DFT results

Compound; Space group; Theory; N(E_F) with SOC [per eV per atom]
PaCo2Ir; P4/mmm, #123; DFT (r2SCAN); 0.54